Calculated properties

Formula & Symmetry & Case & Theory & Remark & Result & experiment \\
\hline
hydrogenated amorphous silicon, with 10% H (modelled as H12Si108) & - & one CO molecule & transition-state theory on PBE0-D3(BJ) on r²SCAN+rVV10 geometries & not checked against measurements; a learned potential made the glass; for the intact gas, which may also react with the glass; may be too low, as a cell with no path isn't counted; uncertain by an order of magnitude or more; a real film may be far more permeable; in some cells the gas is partly an ion, which semilocal DFT favours & log10 of the permeability in mol/(m s Pa) (dilute gas, 25 °C, median over 2 cells) -46.1; log10 of the permeability in mol/(m s Pa) (dilute gas, 200 °C, median over 2 cells) -34.9; log10 of the permeability in mol/(m s Pa) (dilute gas, 400 °C, median over 2 cells) -29.1 & - \\
RuH$_2$(PF$_3$)$_2$* → RuH(PF$_3$)$_2$* + H* on Ru/Si-terminated RuSi(110) with the CsCl structure & - & - & harmonic transition-state theory on r²SCAN+rVV10//rev-vdW-DF2 & the same calculation in rev-vdW-DF2 missed its lab check on barriers & log10 of the forward rate constant in s⁻¹ (200 °C) 8.3; log10 of the forward rate constant in s⁻¹ (300 °C) 9.1; log10 of the forward rate constant in s⁻¹ (400 °C) 9.7; log10 of the backward rate constant in s⁻¹ (300 °C, per site at unit coverages) 10.2 & - \\
amorphous SiOCN with 11% H (modelled as Si40O40N18C10H14) & - & reaction Si-N + HCl → Si-Cl + H-N of one molecule with one Si-N bond, at one 1.74 Å bond picked as typical, with the attacked Si bonded to 3 O and 1 N, and the leaving N to 1 H and 2 Si at angles of 107° and 139° to the bond & r²SCAN+rVV10 & not checked against measurements; the glass is a bond-switching model & energy of the molecule beside the bond before it reacts (relative to the free gas and the empty glass) -0.51 eV & - \\
Mg substituting for B in free-standing single-layer h-BN & - & - & HSE06 & depends on the cell's size; a lower bound, as the guest's own compounds aren't counted; not checked against measurements & formation energy when neutral (B-rich, with Mg from hcp Mg) 6.17 eV; formation energy when neutral (N-rich, with Mg from hcp Mg) 3.50 eV & - \\
near-interface oxygen vacancy in a-Al$_2$O$_3$/a-In$_3$GaZn$_2$O$_8$ & - & 2.4 Å into the amorphous In3GaZn2O8 from interface 2, total charge +2, reaction: H in the O vacancy + H on a nearby anion → the vacancy + H2 & r2SCAN & one path at one site in one model; not checked against measurements & forward barrier 0.98 eV; reverse barrier 0.40 eV; reaction energy (final less initial state) 0.58 eV & - \\
amorphous In-Ga-Zn oxide (In:Ga:Zn = 2:2:1) & - & In atom (bonded to 6 O; 3.20 Å from the defect) at interstitial H (charge +1; as a hydroxyl; nearest metals In at 2.6 Å, Ga at 2.6 Å, In at 2.7 Å, Ga at 2.7 Å and Ga at 3.0 Å) & r2SCAN & such values missed their lab check, which had only other elements; a learned potential made the glass & quadrupole coupling C_Q of ¹¹⁵In 115 MHz; field-gradient asymmetry η 0.72 & - \\
vacancy-compensated ZrO$_2$:Y (space group Pca21, 6.25 at.% Y on a cation basis, 1.56% of O sites empty, dopants filling neighboring cation planes ⊥ c in turn) & - & supercell of Zr$_{30}$Y$_2$O$_{63}$, σ$_{ij}$ = 0 for all components & HSE06 on r²SCAN+rVV10 geometries & not checked against measurements & calculated band gap (counting any defect levels) 5.16 eV & - \\
fluorinated β-Ga2O3(010), with 11.6 F per nm² & - & reaction GaCl* + F* + HCl(g) → GaCl2* + HF(g) at a top Ga atom (originally bonded to 3 F and 2 O), 1.37 nm² cell & ωB97M-V//r²SCAN+rVV10 & not checked against measurements; a state may be metastable; the surface is metastable, as it has a lower form & reaction energy of the ligand's uptake -0.02 eV & - \\
an O vacancy with added 2 H near the interface of amorphous SiO2 on amorphous InGaZnO4 & - & 2.2 Å into the amorphous InGaZnO4 from interface 1 & HSE06 & one site in one model; a lower structure may be missing; the passivant doesn't stay bonded at the defect; not checked against measurements & binding energy (positive if bound) relative to 2 free H atoms (charge +2 before and after) 5.41 eV & - \\
rutile titanium(IV) oxide & P4$_2$/mnm & V$_{\mathrm{Ti}}$ defect, charge 0, spin 1, about C1 symmetry, nucleus: O with 1 O at 1.21 Å and 2 Ti at 2.41 to 2.61 Å, 1.21 Å from the atom with the most spin & HSE06 & the state is in doubt & net p spin on the atom (in its PAW sphere) 0.678 electrons & - \\
free-standing (001) slab of tetragonal (P42/nmc) HfO$_2$ with 6 cation layers & - & Miller indices referred to a 3.6 × 3.6 × 5.2 Å cell, 2 HCl adsorbed per 25 Å² surface cell on each side & HSE06 on r²SCAN+rVV10 geometries & not checked against measurements & surface energy (mean of both faces, relative to the crystal and free HCl at 0 K) -0.06 J/m²; energy relative to the bulk monoclinic (P21/c) phase and free HCl at 0 K 138.7 meV per cation; energy of the crystal that it was cut from relative to the bulk monoclinic (P21/c) phase 154.7 meV per cation; energy change from the bare film (per HCl taken up, negative if favorable) -1.102 eV & - \\
Cu(111) (clean) vs. a-SiO$_2$ (4.1 OH nm⁻²) & - & initial uptake of (cyclopentadienyl)tris(dimethylamido)hafnium after the inhibitor trimethoxy(propyl)silane (100 Pa; a layer with a one-molecule gap in each cell wherever it stays), precursor partial pressure 10 Pa & transition-state theory on optB88-vdW//r²SCAN+rVV10 (no better than guessing on published processes) & r2SCAN+rVV10 missed its lab check on sticking probabilities; first steps on ideal surfaces, not a film's selectivity; one patch of a glass that a learned potential made; the slab has a lower form; this approach missed its lab check on selectivity; uptake on Cu(111) may be too high & log10 of the uptake rate on Cu(111) over that on SiO2 (150 °C) -0.1; log10 of the uptake rate on Cu(111) over that on SiO2 (250 °C) 8.7; log10 of the uptake rate on Cu(111) over that on SiO2 (350 °C) 7.8 & - \\
CH$_2$CH* → C$_2$H$_2$* + H* on W(110) & - & - & rev-vdW-DF2 & - & C-H distance in the transition state (breaking bond) 1.23 Å; magnitude of the transition state's imaginary frequency (rigid slab) 206 cm-1; net Bader charge on the adsorbate in the transition state -1.13 e; zero-point correction to the forward barrier -0.04 eV & - \\
near-interface oxygen vacancy in a-HfO$_2$/a-Al$_2$O$_3$ & - & 0.9 Å into the amorphous HfO2 from interface 1, total charge +2, reaction: H in the O vacancy + H on a nearby anion → the vacancy + H2 & HISS + transition-state theory with a kT/h prefactor & one path at one site in one model; may include a change elsewhere in the stack; not checked against measurements & log10 of the zero-point-corrected forward rate per second (at 125 °C) -3.4; log10 of the zero-point-corrected forward rate per second (at 400 °C) 3.5 & - \\
anatase TiO2 with 2 Gd for Ti and 1 O vacancy in 8 formula units & - & lowest arrangement found, stress-free, space group P1, the ideal anatase cell's axes a ≤ b, single domain at 0 K and fixed strain & r²SCAN+rVV10 with PBEsol's Born charges and ε∞ & this method missed its lab check; the anatase cell is probably only metastable; the anatase cell is partly reconstructed & permittivity between fields of ±1 MV/cm (along c) 25.5; polarization induced by 1 MV/cm (along c, in the stiffer sense) 2.17 μC/cm²; energy density stored at 1 MV/cm (along c, in the stiffer sense) 1.08 J/cm³; polarization induced by 1 MV/cm (along c, in the softer sense) 2.18 μC/cm²; energy density stored at 1 MV/cm (along c, in the softer sense) 1.10 J/cm³ & - \\
aqueous cleavage of the Si-O bond of SiF2-O in the ring SiF2O(SiH2O)4 (a cluster model of SiO2) by HF with H3O⁺ & - & 3 extra explicit H2O, [preassociated etchant] = 1 M, associative mechanism & PBE0-D3(BJ)/SMD//B3LYP-D4 & this method missed its lab check & Gibbs energy barrier at 25 °C (largest rise from the reactants or any minimum reached first) 55.4 kJ/mol; log10 of the Eyring rate per bond in s⁻¹ (25 °C, 1 mol/L of preassociated etchant) 3.1 & - \\
H_i near the SiO$_2$/4H-SiC interface on the polar c-plane faces & - & 4.7 Å into the 4H-SiC from interface 2, the C face, (000-1), of 4H-SiC against SiO2, bonded to 1 C + 1 Si at charge +1, bonded to 3 Si at charge -1 & r2SCAN & one site in one model; shallow levels aren't counted & stable charge with the Fermi level at the VBM of 4H-SiC 1 e; stable charge with the Fermi level at the CBM of 4H-SiC -1 e & - \\
2H-WS2 & P63/mmc & interstitial Al & DD-RSH-CAM + a hydrogenic model with r²SCAN's band mass & a lower state may be missing; this method missed its lab check & transition level above valence band (+1/0) 1.54 eV; transition level below conduction band (+1/0) 0.08 eV & - \\
tetragonal (P42/nmc) HfO2 with Zr on 75% of the cation sites, with the dopants filling adjacent cation planes in turn, normal to the polar phase's a axis & - & stress-free, Zr24Hf8O64 cell & HSE06 on r²SCAN+rVV10 geometries & - & calculated band gap (counting any defect levels) 5.80 eV & - \\
beta-trisilicon tetranitride & - & (P$_{\mathrm{Si}}$–H$_{\mathrm{i}}$) defect complex, charge 0, Cs symmetry, local vibrational mode: the 2nd highest of 3 & HSE06 at r²SCAN's lattice & may lie within the host's longitudinal optical band & harmonic wavenumber 1164 cm-1 & - \\
amorphous multicomponent oxide with In, Ga and Zn cations in a mole ratio of 1:3:6 & - & O atom (neighbours Zn at 1.93 Å (which has 4 O), Zn at 2.02 Å (5 O), Zn at 2.05 Å (4 O), In at 2.12 Å (5 O)), pristine, quenched model 3, 1 eV broadening, energies calibrated against the measured ZnO peak & LAK with a full core hole on r²SCAN geometries & not checked against measurements; a learned potential made the glass & peak cross-section of the O K-edge absorption (1st of 3 peaks) 0.86 Mb; peak cross-section of the O K-edge absorption (2nd of 3 peaks) 0.73 Mb; peak cross-section of the O K-edge absorption (3rd of 3 peaks) 0.67 Mb & - \\
the gas-phase dissociation AlMe3(OMe2) → AlMe2(OMe2) + CH3 & - & - & ωB97M-V//ωB97X-D3(BJ) & not checked against measurements & bond dissociation energy at 0 K 3.83 eV & - \\
B2 MgAg & Pm-3m & - & RPBE & - & lattice constant a 3.380 Å & a = 3.31 Å (CsCl type, 298 K) \\
gas-phase dissociative ionization e⁻ + GeH2(iBu) → GeH2 + iBu⁺ (rearranged) + 2 e⁻ & - & - & r²SCAN-D4//ωB97X-D3(BJ) & not checked against measurements & thermochemical threshold energy at 0 K 8.55 eV & - \\
isolated Ni⁰–Pb⁰ atom pair & - & unrestricted formalism, lowest electronic state obtained & scalar-relativistic MP2 & unlike r2SCAN's & net number of unpaired spins (1.5 Å apart) 0.00 & - \\
entrance-channel complex of the gas-phase WCl$_5$ + SiH$_3$N(CH$_3$)$_2$ → W(N(CH$_3$)$_2$)Cl$_4$ + SiH$_3$Cl exchange reaction & - & doublet state & PBE0-D3(BJ)//ωB97X-D3(BJ) & not checked against measurements; strong spin-orbit coupling is left out & enthalpy at 298 K relative to the separated reactants -80.7 kJ/mol & - \\
ZB gallium monoarsenide & - & W$_{\mathrm{i}}$ defect, lowest-energy configuration for each charge state & HSE06 & - & transition level above valence band (+1/0) 0.94 eV; pressure coefficient of the transition level's height above the valence band (+1/0) -14 meV/GPa; pressure coefficient of the transition level's depth below the conduction band (+1/0) 131 meV/GPa & - \\
gaseous MoO(acac)⁻ & - & singlet, anion of: (acetylacetonato)oxomolybdenum & ωB97X-D3(BJ) & - & Hirshfeld charge on the Mo atom 0.35 e; Hirshfeld charge on the lone O on the central Mo -0.50 e; Hirshfeld charge on the acetylacetonato ligand -0.85 e & - \\
GaN constrained to the flat-layered hexagonal structure and containing 12.5% Be on a cation basis plus compensating V_N on 4.17% of the N sublattice & - & stress-free, Ga$_{42}$Be$_6$N$_{46}$ SQS supercell, one configuration & HSE06 on r²SCAN+rVV10 geometries & this method missed its lab check & calculated band gap (counting any defect levels) 1.91 eV & - \\
perovskite modification of NaTaO$_3$ & - & coherent (001) layer, biaxial misfit strain u$_m$ = -2%, single Pnma domain, pseudo-cubic axes ordered a ≤ b, strain-clamped response at 0 K & r²SCAN+rVV10 with PBEsol's Born charges and ε∞ & this method missed its lab check; a very soft mode makes the permittivity uncertain normal to the film; functionals disagree over twofold along one direction; the soft mode is very sensitive to the pseudopotentials & mean static permittivity 224; static permittivity normal to the film 550; static permittivity along a 62.8; static permittivity along b 62.8; static permittivity along c 550 & - \\
transfer of the cyclo-C(CHCH$_3$)CHCHCHCHCH ligand from the Ru adatom of Ru(cyclo-C(CHCH$_3$)CHCHCHCHCH)* to the Ru(0001) surface & - & - & RPBE//rev-vdW-DF2 & - & activation barrier from the adsorbed reactant 0.44 eV & - \\
one-layer-thick 2D MoS$_2$ & - & one impact of a neutral 25 eV Xe atom, normally incident, aimed 1.44 Å from one top-layer S atom and 1.89 Å from another, substrate temperature 0 K, depths relative to the highest substrate atom, negative above it & r²SCAN molecular dynamics & one trajectory, not a mean & depth of the projectile (at 1.3 fs) -3.82 Å; depth of the projectile (at 11.6 fs) -3.20 Å; depth of the projectile (at 22.3 fs) -2.55 Å; depth of the projectile (at 33.4 fs) -1.90 Å; depth of the projectile (at 45.7 fs) -1.26 Å; depth of the projectile (at 48.5 fs) -1.14 Å & - \\